{"formula": "Ru(acac)2(CO)2 adsorbed on Ru(10-15) precovered with 5.9 Al per nm²", "case": "1.69 nm² cell, acac: acetylacetonate", "xc": "rev-vdW-DF2", "d_max(Ru-O) within the adsorbate [Å]": 2.16, "d_max(Ru-C) within the adsorbate [Å]": 2.03}